Crystal, Space group, Case, Method, Average O–Si bond length over 2 bonds to the defect O [Å]
4H-carborundum, P6_3mc, "O_C-Si_C, 4H, q = 0, C1 defect symmetry", PBEsol at r2SCAN's lattice, 1.682